First-principles data

- KCoMn2O6 (space group P-31m), element: K: harmonic phonons (r2SCAN+U, with PBEsol+U's Born charges) root-mean-square displacement of K along one axis at 0 K by r2SCAN+U 0.0672 Å, root-mean-square displacement of K along one axis at 298 K by r2SCAN+U 0.151 Å